Calculated properties

[HSE06 on r²SCAN geometries] amorphous InGaZnO4 of low density (5.53 g/cm³), In atom (bonded to 5 O; 3.59 Å from the defect) at an O vacancy holding two H (charge 0; as two H on metals; the missing O was bonded to 2 In and 1 Zn; nearest metals In at 2.0 Å, Zn at 2.1 Å, In at 2.1 Å, Zn at 3.6 Å and Zn at 3.6 Å) (remark: such values missed their lab check, which had only other elements; a learned potential made the glass; the sign means little, as η is near 1): quadrupole coupling C_Q of ¹¹⁵In = 53 MHz